compound, space group, system, theory, result
NaSbO2, Pca21, gap: G0W0, "derived from HSE06, and from the Bethe-Salpeter equation (on r2SCAN's bands, from G0W0's gap), with any spin-orbit correction", lowest bright exciton energy (incl. any SOC shift) 4.40 eV
chalcopyrite ZnGeAs2, I-42d, -, r2SCAN, incompressibility 70 GPa